Calculated properties

La3Y3MgIn2Al3 (space group Imm2)
functional: r2SCAN+SOC
E_form: -0.45 eV/atom

Hf3ZrSn2 (space group P-4m2)
functional: vdW-DF3-opt1
remark: doubtful: it includes the strain energy of another functional's geometry
E_form: -0.37 eV/atom

MgNi (space group P4/mmm)
functional: HISS
calculated band gap: 0.00 eV

cubic TiNi2Si (space group Fm-3m, no. 225)
functional: hybrid DFT (HSE06)
volume: 11.8 Å³ per atom

rhombohedral TiBr2 (space group R3m, no. 160)
functional: HSE06+D3
theoretical density: 5.046 g/cm^3
average nearest-neighbor distance: 2.585 Å
lattice parameter along the a axis: 3.408 Å
c-axis lattice parameter: 20.38 Å
average Br-site bond length (3 nearest neighbors): 2.585 Å
measured: TiBr2 (CdI2 type, P-3m1): density = 4.66 g/cm³ (X-ray diffraction)

cubic In3Ga (space group Pm-3m, no. 221)
functional: DFT (r2SCAN)
E_form: 0.07 eV/atom

monoclinic SnSiGe4N8 (space group Pm, no. 6)
functional: DFT (r2SCAN)
volume: 12.6 Å³ per atom

tetragonal Zr2Pd3Ag (space group P4mm, no. 99)
functional: DFT (r2SCAN)
volume: 17.6 Å³ per atom